Calculated properties

infinite-layer SrCuO2 (P4/mmm) | r²SCAN+U | density: 5.76 g/cm³ | energy above competing phases: 11 meV/atom [measured: SrCuO2 (Cmcm): density 5.32 g/cm³ (single crystal, X-ray density)]
MnBa2F7 (Immm) | r²SCAN+U | density: 4.33 g/cm³ | energy above competing phases: 138 meV/atom